## chalcopyrite silver gallium telluride, temperature: 300
HSE06 results
phonon thermal conductivity along c at 300 K from Boltzmann transport calculations with the HSE06 hybrid functional: 2.06 W/mK
experimental value: thermal conductivity = 1 W/(m K) (chalcopyrite, 300 K)